{"compound": "Nb3Zn3N(100) surface", "space_group": "Fd-3m", "method": "r²SCAN", "γ_surf [J/m^2]": 2.46}
{"compound": "BaNiH4(001) surface", "space_group": "Cmcm", "system": "non-spin-polarized", "method": "r²SCAN", "remark": "perhaps lowered by a distortion", "γ_surf [J/m^2]": 0.42}
{"compound": "Hf2NiGa3(31-2) surface", "space_group": "Cm", "system": "non-spin-polarized", "method": "r²SCAN", "γ_surf [J/m^2]": 1.71}
{"compound": "Ca4NiCo3Si8O24", "space_group": "P1", "system": "(012) surface", "method": "r²SCAN", "γ_surf [J/m^2]": 1.02}